Calculated properties

With DFT-LDA, we obtain for HfPt$_3$S$_8$ (space group P$\bar{3}$m1) (+1.5% (0001) biaxial strain) a computed smallest direct gap of 0.869 eV.